First-principles data

Calculations on RbScO2 (R-3m) (element: O) with r2SCAN, initial state alone yield a mean initial-state estimate of the O 1s binding energy of 525.91 eV and a range of the initial-state estimates of O 1s over the sites of 0.00 eV.
With r2SCAN, initial state alone, we obtain for YAlGeO5 (Pbam) (element: O) a mean initial-state estimate of the O 1s binding energy of 526.35 eV and a range of the initial-state estimates of O 1s over the sites of 1.38 eV.
Calculations on Nd3BiO6 (Ia-3) (element: O) with r2SCAN, initial state alone yield a mean initial-state estimate of the O 1s binding energy of 526.94 eV and a range of the initial-state estimates of O 1s over the sites of 0.00 eV.
With r2SCAN, initial state alone, we obtain for YSc3O6 (P21/m) (element: O) a mean initial-state estimate of the O 1s binding energy of 526.43 eV and a range of the initial-state estimates of O 1s over the sites of 0.44 eV.
Calculations on Ba6HfO8 (Fm-3m) (element: O) with r2SCAN, initial state alone yield a mean initial-state estimate of the O 1s binding energy of 525.99 eV and a range of the initial-state estimates of O 1s over the sites of 0.04 eV.
Calculations on BiAl(BO3)2 (R-3) (element: O) with r2SCAN, initial state alone yield a mean initial-state estimate of the O 1s binding energy of 526.97 eV and a range of the initial-state estimates of O 1s over the sites of 0.00 eV.